Calculated properties

1. WFe (space group Pm-3m): DFT-r2SCAN V/N 13.6 Å3/atom